DFT results

Zr2ScRu3P3 (Amm2) by GGA-PBE -> cell volume per atom 15.3 A^3/atom
C3Si2Sn (P3m1) by GGA-PBEsol -> a 3.244 Å, unit-cell parameter c 7.996 Å